Calculated properties

Compound, Symmetry, System, Theory, Remark, Result
CH3O* → HCHO* + H* on Al/Ru-terminated RuAl(110), -, -, rev-vdW-DF2, -, "stretched C-H bond length in the TS geometry (bond breaking) 1.49 Å; rigid-slab imaginary frequency at the first-order saddle point, given as a positive number 795 cm^-1; transition-state net Bader charge of the adsorbate -0.80 e; ΔZPE‡ (forward) -0.15 eV"
amorphous In-Ga oxide (In:Ga = 1:5), -, "O atom (bonded to 2 In and 2 Ga at 1.93 to 2.21 Å), defect-free, quenched sample 5", LAK on r2SCAN geometries, "such values missed their lab check; a learned potential made the glass; the sign means little, as η is near 1", ¹⁷O NMR quadrupolar coupling parameter C_Q 1.72 MHz
amorphous In-Zn oxide (In:Zn = 1:2), -, "O atom (bonded to 1 In and 3 Zn at 1.94 to 2.35 Å), defect-free, quenched sample 5", LAK on r2SCAN geometries, such values missed their lab check; a learned potential made the glass, ¹⁷O NMR quadrupolar coupling parameter C_Q -2.98 MHz
Ca at the Σ3 (111)[1-10] symmetric tilt grain boundary of bcc Mo, -, "substituting for Mo 2.9 Å from the boundary plane, one solute atom per 0.69 nm²", r2SCAN, this method missed its lab check, energy of the segregated solute minus that of the solute on a substitutional site in bulk Mo 0.17 eV
Cl-for-H exchanged 4H-SiC(000-1) (12.2 per nm²) starting from one H on every top C, -, 0.98 nm² cell, r2SCAN+rVV10, "a rebuilt layer, which a real surface needn't reach; on the hexagonally stacked one of this polytype's two terraces", "⟨q_Bader⟩ before modification, surface Si sites taking up 1 added Cl 2.91 e; average Bader charge on surface Si atoms with 1 added Cl, after surface modification 2.92 e; mean interatomic distance, prior to modification, along the Si–C back bonds that stay intact, for surface Si binding 1 added Cl 1.873 Å; average length of the unbroken Si–C back bonds after surface modification, for surface Si atoms with 1 added Cl attached 1.885 Å"
reaction Ni(iPr-amd)2* → Ni(iPr-amd)* + iPr-amd* on Ni/Si-terminated NiSi(111) precovered with 3.9 CH3 per nm², -, "1.54 nm² cell, iPr-amd: N,N'-diisopropylacetamidinate", rev-vdW-DF2, "this method missed its lab check on clean surfaces' barriers; the surface itself rearranges; the layer rearranges into a higher form than its reference, and a lower one may exist; a lower path may have been missed; any barrier to entering the layer is left out", E_TS − E(gas-phase reactant) -0.76 eV
NiAl, Pm-3m, "Bi migration by the vacancy mechanism, starting from Bi on Ni's site and a vacancy of Ni, whose lowest pair has Bi moved to Al's site, rich limits set by the pure elements or spontaneous vacancies, ignoring other compounds", PBEsol on r2SCAN geometries, the same calculation in r2SCAN missed its lab check; may not be converged with the cell's size; an upper bound; diffusion in real samples may be far faster, "E_a for diffusion, equilibrium c_v, Ni-rich 2.86 eV; E_a for diffusion, equilibrium c_v, Al-rich 1.74 eV"
"Ge(110), with one H on each top Ge atom", -, "etch step (*Ge)(*GeH)Ge(OH)2 + H2O(g) + NH3(g) → (*Ge)Ge(OH)3 + *GeH2 + NH3(g) (H2O breaking the Ge-Ge chain bond, with NH3 as the proton's relay; once the site has reacted with 1 H2O), 1.36 nm² cell", transition-state theory on HSE06-D3(BJ)//r2SCAN+rVV10, r2SCAN+rVV10 missed its lab check on barriers, "log10 of the forward rate constant (s⁻¹) at 25 °C, starting from the adsorbed reactant -15.9; log10 of the forward rate constant (s⁻¹) at 250 °C, starting from the adsorbed reactant -3.9; log10 of the forward rate constant (s⁻¹) at 600 °C, starting from the adsorbed reactant 2.5"
amorphous phase of MgSiO3, -, "reaction Mg-O + NH3 → Mg-NH2 + H-O of one molecule with one Mg-O bond, lowest found in a search over such bonds", r2SCAN+rVV10, "barely checked against measurements; a learned potential made the glass; probably about 0.2 eV too low, to judge by coupled cluster on molecules; the search is unsure in glasses with a metal; the attacked bond doesn't fully break", TS energy (relative to the isolated molecule and bare glass) -0.02 eV
the gas-phase dissociative ionization e⁻ + SbCl2(NiPr2) → SbCl2 + NiPr2⁺ (rearranged) + 2 e⁻, -, -, PBE0-D3(BJ)//ωB97X-D3(BJ), not checked against measurements, minimum energy thermochemically required for the reaction at 0 K 6.95 eV
"amorphous multicomponent oxide with In, Ga and Zn cations in a mole ratio of 2:1:3", -, "O atom (bonded to 3 In and 1 Zn; 3.22 Å from the defect) at an O vacancy holding one H (charge -1; as H on metal; the missing O was bonded to 2 In, 1 Ga and 1 Zn; nearest metals In at 2.0 Å, In at 2.2 Å, Zn at 2.5 Å, Ga at 3.0 Å and Zn at 3.1 Å)", LAK on r2SCAN geometries, "such values missed their lab check; a learned potential made the glass; metals trap two of the electrons, and in HSE06 such forms are almost never as stable as charge +1", ¹⁷O NMR quadrupolar coupling parameter C_Q 2.55 MHz
clean Rh(111) surface, -, "band of the umbrella of CH3 bonded to two Rh (one mode per cell) at the reacting site after the step OMe* → O* + CH3* (earlier: OMe is adsorbed alone), 1.0 nm² cell", PBEsol, not checked against measurements; the product may have lower forms, IR intensity per cell with the field normal to the surface 6.3 km/mol
Si2H6 adsorbed on Si-terminated tetragonal MoSi2(112) precovered with 3.6 (Cp) per nm², -, 1.65 nm² cell, optB88-vdW//rev-vdW-DF2, the same calculation in rev-vdW-DF2 missed its lab check on clean surfaces; the search may have missed a lower arrangement of the layer; the clean surface's cell may differ in width, change in adsorption energy relative to the clean surface (positive = weaker binding) 0.02 eV
third intermediate in the aqueous cleavage of the Si-B bond of SiF3-BH3⁻ (a cluster model of boron-doped silicon) by OH⁻, -, "3 further explicit waters, etchant at 1 mol/L, associative path; at this point: adduct", B3LYP-D4/C-PCM, continuum solvation is poor at so high a charge, Si–B_LG distance (LG: leaving group) 2.265 Å; interatomic distance between Si and O in the new bond 1.612 Å; bond angle between the newly attached and departing groups 127 degrees
one antimony atom incorporated on the titanium sublattice of Ti5Si3 at 3.8 Å below the Si/Ti-terminated (0001) face, -, -, rev-vdW-DF2, -, height of Sb relative to the top atomic plane of the clean surface -3.75 Å; shift of Sb from its lattice site 0.10 Å; nearest-neighbor Sb–Ti distance 2.59 Å; nearest-neighbor Sb–Si distance 2.74 Å; q_Bader(Sb) -0.38 e; maximum host-atom displacement Δr_max 0.19 Å
wurtzite GaN, P63mc, "B on Ga's site next to Be on Ga's site, charge 0, spin 1/2, about Cs symmetry, nucleus: Ga with 4 N at 1.95 Å, 4.5 Å from the atom with the most spin, mean of 2 alike", HSE06, -, nuclear quadrupole coupling constant (NQCC) of gallium-69 1.84 MHz; EFG asymmetry parameter η 0.34; net spin within the atom's Voronoi cell 0.000 electrons
the aqueous cleavage of the Si-Si bond of Si(SiH3)(OH)2-SiH3 (a cluster model of silicon) by HF, -, "no further explicit waters, etchant at 1 mol/L, direct path with no adduct", ωB97M-V/SMD//B3LYP-D4, this method missed its lab check; the change with temperature is unreliable, Δ‡G at 80 °C (greatest increase from the reactants or any preceding local minimum) 158.8 kJ/mol; log10 of the per-bond transition state theory rate in s⁻¹ at 80 °C in 1 M etchant -10.6
CO on the P-dimer-terminated InP(100)-(2×2) surface with one H on each dimer, -, "coverage 0.72 per nm², reacted: its C on 2 P, inserted into a surface bond, and in the surface 1 P-P bond opened", rev-vdW-DF2//r2SCAN+rVV10, not checked against measurements; other products may be lower, "reaction energy for chemisorption from the gas, with reaction at the surface (negative = exothermic) -0.37 eV"
zinc-blende BP, -, Ag(B), HSE06, -, distance between Ag and its nearest neighbor P in the +1 charge state 2.25 Å; displacement of Ag from the lattice site in charge state +1 0.15 Å; distance between Ag and its nearest neighbor P in the 0 charge state 2.24 Å; displacement of Ag from the lattice site in charge state 0 0.11 Å
"amorphous multicomponent oxide with In, Ga and Zn cations in a mole ratio of 1:2:1", -, "Ga atom (bonded to 5 O; 3.66 Å from the defect) at an O vacancy (charge +2; the missing O was bonded to 2 In, 1 Ga and 1 Zn; nearest metals In at 2.3 Å, In at 2.5 Å, Ga at 2.5 Å, Zn at 2.5 Å and In at 3.3 Å)", LAK on r2SCAN geometries, such values missed their lab check; a learned potential made the glass, quadrupole interaction constant C_Q of the ⁷¹Ga nucleus 13.1 MHz
the aqueous cleavage of the Ge-Ge bond of GeH(OH)2-GeH3 (a cluster model of germanium) by NH2O⁻, -, "3 further explicit waters, etchant at 1 mol/L, associative path", ωB97M-V/SMD//B3LYP-D4, this method missed its lab check; ωB97M-V's barriers for Ge and SiGe are far above those from measured etch rates, "Δ‡G at 25 °C (greatest increase from the reactants or any preceding local minimum) 69.6 kJ/mol; log10 of the per-bond transition state theory rate in s⁻¹ at 25 °C in 1 M etchant 0.6; log k_2 (Eyring, per bond, k_2 in M⁻¹ s⁻¹, 25 °C, infinite dilution) 0.6"
the reaction SiH4* → SiH3* + H* on Si-terminated CoSi2(111) precovered with 9.9 Cl per nm², -, 1.12 nm² cell, rev-vdW-DF2, "this method missed its lab check on clean surfaces' barriers; the surface itself rearranges; the layer has a lower arrangement that the search missed; the layer rearranges into a higher form than its reference, and a lower one may exist; may include a further rebuilding of the surface", "intrinsic activation energy of the surface step, from the adsorbed reactant 1.38 eV"
amorphous In-Zn oxide (In:Zn = 1:3), -, "O atom (neighbours Zn at 1.88 Å (which has 4 O), Zn at 1.95 Å (4 O), Zn at 1.96 Å (4 O)), defect-free, quenched sample 5, 1 eV broadening, energy scale calibrated to ZnO's measured peak", r2SCAN with half a core hole, such values missed their lab check; a learned potential made the glass, O K-edge XANES onset energy at σ = 0.25 Mb 531.18 eV; intensity-weighted mean energy of the O K-edge absorption (528–548 eV) 538.59 eV; photon energy of the 1st of 3 absorption maxima at the oxygen K edge 536.2 eV; photon energy of O K-edge absorption peak 2 of 3 539.2 eV; O K-edge photoabsorption peak location (no. 3 of 3) 542.7 eV
pristine TiN(100) surface, -, "reaction AlMe2Cl → AlMeCl* + Me* (dissociative adsorption), 1.16 nm² cell", transition-state theory on r2SCAN+rVV10, this method missed its lab check on barriers; its electronic state is in doubt, "base-10 logarithm of the rate constant (s⁻¹) at 100 °C, with the adsorbed state as the initial state -12.2; base-10 logarithm of the rate constant (s⁻¹) at 200 °C, with the adsorbed state as the initial state -6.9; base-10 logarithm of the rate constant (s⁻¹) at 300 °C, with the adsorbed state as the initial state -3.4; base-10 logarithm of the rate constant (s⁻¹) at 400 °C, with the adsorbed state as the initial state -0.9"